First-principles data

formula; case; functional; remark; 0 K thermochemical threshold energy [eV]
the gas-phase ion-pair formation e⁻ + HfCl3 → HfCl2⁺ + Cl⁻ + e⁻; -; B2GP-PLYP-D3(BJ)//ωB97X-D3(BJ); not checked against measurements; 9.17
the gas-phase ion-pair formation e⁻ + tBuOH → (CH3)2COH⁺ + CH3⁻ + e⁻; parent molecule: tert-butanol; CCSD(T)//ωB97X-D3(BJ); not checked against measurements; 9.78
gas-phase ion-pair formation e⁻ + guan → CH3CHNC(N(CH3)2)NCH(CH3)2⁺ + CH3⁻ + e⁻; parent molecule: the neutral radical of the N,N'-diisopropyl-2-dimethylamidoguanidinato ligand; ωB97M-V//ωB97X-D3(BJ); not checked against measurements; 8.16
gas-phase dissociative ionization e⁻ + SiH2(NCMe) → SiH2⁺ + MeCN + 2 e⁻; NCMe: acetonitrile; CCSD(T)//ωB97X-D3(BJ); not checked against measurements; 9.92
gas-phase dissociative electron attachment e⁻ + SnH(OMe)3 → Sn(OMe)3 + H⁻; -; ωB97M-V//ωB97X-D3(BJ); not checked against measurements; 2.23
gas-phase ion-pair formation e⁻ + CoCp(CO)(N2) → Co(CO)(N2)⁺ + Cp⁻ + e⁻; -; ωB97M-V//ωB97X-D3(BJ); "not checked against measurements; a ground state's spin is unsure"; 7.65
gas-phase ion-pair formation e⁻ + SnH2(vinyl) → SnH(vinyl)⁺ (rearranged) + H⁻ + e⁻; -; CCSD(T)//ωB97X-D3(BJ); not checked against measurements; 7.87
gas-phase dissociative ionization e⁻ + Sn(allyl)Cl3 → Sn(allyl)Cl2 + Cl⁺ + 2 e⁻; -; PBE0-D3(BJ)//ωB97X-D3(BJ); not checked against measurements; 16.49
gas-phase negative ion formation via e⁻ + HfHCl2 → HfCl2 + H⁻; -; CCSD(T)//ωB97X-D3(BJ); "not checked against measurements; spin-contaminated"; 2.24
dissociative ionization of gaseous Y(NH2) by electron impact yielding Y⁺ + NH2 + 2 e⁻; -; B2GP-PLYP-D3(BJ)//ωB97X-D3(BJ); "not checked against measurements; a ground state's spin is unsure"; 10.44
gas-phase ion-pair formation e⁻ + Ta(NEt2) → Ta⁻ + NEt2⁺ (rearranged) + e⁻; -; ωB97M-V//ωB97X-D3(BJ); "not checked against measurements; an atom's spin-orbit lowering may be too small"; 8.67
gas-phase F⁺ formation via e⁻ + CF3CH=CHCF3 → F⁺ + CF3CHCHCF2 + 2e⁻; parent molecule: (E)-1,1,1,4,4,4-hexafluoro-2-butene; PBE0-D3(BJ)//ωB97X-D3(BJ); -; 21.98
gas-phase negative ion formation via e⁻ + InF2Br → InF2 + Br⁻; -; B2GP-PLYP-D3(BJ)//ωB97X-D3(BJ); not checked against measurements; -0.13
gas-phase electron–ClO2F collision process yielding the ClO2⁺ fragment ion, a neutral F atom and 2 free electrons; -; CCSD(T)//ωB97X-D3(BJ); not checked against measurements; 12.45
gas-phase dissociative electron attachment e⁻ + LaCl2(OMe) → LaCl2⁻ + OCH3; -; B2GP-PLYP-D3(BJ)//ωB97X-D3(BJ); not checked against measurements; 3.69
gas-phase negative ion formation via e⁻ + IrH2Cl → IrHCl⁻ + H; -; B2GP-PLYP-D3(BJ)//ωB97X-D3(BJ); "not checked against measurements; includes a large, rough spin-orbit shift"; 0.38
the gas-phase ion-pair formation e⁻ + TiCpCl → TiCp⁺ + Cl⁻ + e⁻; -; r2SCAN-D4//ωB97X-D3(BJ); not checked against measurements; 7.48
gas-phase AlCl(NH2)⁺ production via e⁻ + AlCl(NH2)2 → AlCl(NH2)⁺ + NH2 + 2e⁻; -; ωB97M-V//ωB97X-D3(BJ); not checked against measurements; 11.82
gas-phase dissociative ionization e⁻ + BMe3(OH2) → BMe3 + H2O⁺ + 2 e⁻; -; B2GP-PLYP-D3(BJ)//ωB97X-D3(BJ); not checked against measurements; 12.49
the gas-phase dissociative ionization e⁻ + Pt(CO)4 → Pt(CO)3⁺ + CO + 2 e⁻; -; B2GP-PLYP-D3(BJ)//ωB97X-D3(BJ); not checked against measurements; 9.40
the gas-phase dissociative ionization e⁻ + NiHCl → NiH + Cl⁺ + 2 e⁻; -; CCSD(T)//ωB97X-D3(BJ); not checked against measurements; 16.28
gas-phase electron–NiOCl collision process yielding the NiCl⁺ fragment ion, a neutral O atom and 2 free electrons; -; B2GP-PLYP-D3(BJ)//ωB97X-D3(BJ); not checked against measurements; 12.32
the gas-phase dissociative electron attachment e⁻ + BCl3(NH3) → BCl2(NH3)⁻ (as loosely held pieces) + Cl; -; ωB97M-V//ωB97X-D3(BJ); not checked against measurements; 4.49
the gas-phase dissociative ionization e⁻ + FeCpEt(CO) → FeCp(CO) + C2H5⁺ + 2 e⁻; -; r2SCAN-D4//ωB97X-D3(BJ); "not checked against measurements; a ground state's spin is unsure"; 10.22